Computed values

crystal  system  theory  shortest intracluster Ta–Ta distance [angstrom]  shortest distance to a surface Te atom [angstrom]  overall charge state of the cluster from Bader charge analysis [e]  μ_spin(cluster), Hirshfeld [μB]  binding energy of the cluster to the surface, relative to the free cluster in the same frozen geometry (positive if bound) [eV]
a 4-atom Ta cluster on monolayer MoTe2  lowest heaped or upright form  r2SCAN+rVV10  2.60  2.69  1.60  0.1  4.03